Simulation summary

r2SCAN+rVV10 predicts that Hg4ZnAs2I4 (space group I-4) has a heat of formation of -0.32 eV/atom. HSE06 with spin-orbit coupling predicts that BiO₆PbYZr (space group P2/c, #13) has a valley splitting energy at the top of the valence band with the HSE06 hybrid functional of 0.000 meV, a Rashba character of the spin texture around the conduction band minimum in HSE06 of 0.00 % and a Rashba contribution to the spin texture at the valence band edge (HSE06) of 0.00 %. r²SCAN gives GeAs2Te4 (space group R-3m) a r2SCAN electron-phonon coupling constant λ at a doping of 0.1 holes per atom of 0.67, a r2SCAN logarithmically averaged phonon energy ħω_log at a doping of 0.1 holes per atom of 9.0 meV, a superconducting critical temperature Tc at a hole doping of 0.1 per atom (anisotropic theory, r2SCAN) of 3.2 K and a r2SCAN Tc for p-type doping of 0.1 holes per atom of 3.0 K. r²SCAN predicts that O₆SbTiY (space group Pna2₁, #33) has a ρ of 5.57 g/cm3, a decomposition energy ΔEd (compound minus competing phases) of -16 meV atom⁻¹ and an atomization energy per atom of 6.01 eV/atom. r²SCAN predicts that Al₄C₁₀Zr₇ (space group P-3m1, #164) has a net magnetic moment μ of 0.00 μB/atom. As measured, MgTe (phase not stated) has a cohesive energy of 2.86 eV per atom (heats of formation). As measured, MgTe (wurtzite, P63mc) has a density of 3.85 g/cm³. r2SCAN+rVV10 gives zinc blende magnesium telluride a ρ of 3.78 g/cm3, a decomposition energy ΔEd (compound minus competing phases) of -492 meV atom⁻¹ and an atomization energy per atom of 3.19 eV/atom. r2SCAN+U gives Hf₂O₆Ti (space group P4₂/mnm, #136) a volume per atom of 11.8 Å3/atom. GGA-PBEsol gives C₄V₅ (space group I4/m, #87) a net magnetic moment μ of 0.00 μB/atom. r2SCAN+rVV10 predicts that LiZr4S7 (space group R3m) has an ωp (E ∥ b) of 3.90 eV, a plasma energy along the c direction of 0.06 eV and a maximum plasma frequency over all directions of 3.90 eV. HSE predicts that Se₅Zn₄ (space group C2, #5) has a calculated band gap of 1.99 eV. HSE gives HgLi₂Se₄Si (space group Pmn2₁, #31) a calculated smallest direct band-gap energy Eg,dir of 2.45 eV. r2SCAN+rVV10 predicts that AsNbP₃Si₂ (space group R3m, #160) has a calculated band gap of 0.00 eV.